DFT results

[PBEsol] Zr4NbC4 in I4/m: G = 133 GPa, elastic modulus = 328 GPa
[the study of adsorption in HSE06 (starting from r²SCAN's structures)] ordered Hf₀.₂₅Zr₀.₇₅ in No. 194, (0001) surface plane: HSE06 ΔE_ads(H) = -1.27 eV, energy of adsorption of OH from the Heyd–Scuseria–Ernzerhof (HSE06) functional = -2.716 eV, HSE06 adsorption energy of H relative to that of OH = 1.44 eV
[RPBE] Zr₅Si₃N in No. 193, (11-22) surface plane: energy of oxygen adsorption with the revised Perdew–Burke–Ernzerhof (RPBE) functional = -2.523 eV
[RPBE] MnPt₇ in No. 225, (111) surface plane: energy of hydrogen adsorption with the revised Perdew–Burke–Ernzerhof (RPBE) functional = -0.42 eV, RPBE adsorption energy of CH₃ = 0.61 eV, energy of adsorption of H minus that of CH₃ using the Hammer–Hansen–Nørskov revised PBE (RPBE) functional = -1.04 eV
[the study of a defect (r²SCAN, against HSE06's band edges)] Ca3GeO in Pnma, F on O's site: defect formation enthalpy at mid-gap EF under the growth conditions most favourable to the defect = 0.65 eV
[r²SCAN+rVV10] Sc₄GeSe₃ in No. 166: total magnetic moment per atom = 0.00 μB per atom
[r2SCAN] YCoIn₅ in No. 123: cell volume per atom = 22.0 A^3/atom
[G0W0 with spin-orbit coupling] Cd₂Sn₂BiP₃ in No. 5: calculated band gap = 0.35 eV
[r²SCAN+rVV10] NaTaSe₂ in No. 194: cell volume per atom = 19.9 A^3/atom
[r2SCAN] Gd₂Cu₂Tl in No. 127: ρ = 9.84 g/cm³, energy above the convex hull of competing phases = 10 meV per atom, E_coh = 3.89 eV/atom, DOS at the Fermi level = 0.48 per eV per atom
[a fit to the RPA's screening (on r²SCAN's bands)] BiInS₃ in No. 11: screening parameter μ = 1.22 Å⁻¹
[r²SCAN+rVV10] Cd₂MnO₄ in No. 55, (101) surface plane: electron affinity at the semilocal level = 3.92 eV, ionization potential (semilocal DFT) = 5.45 eV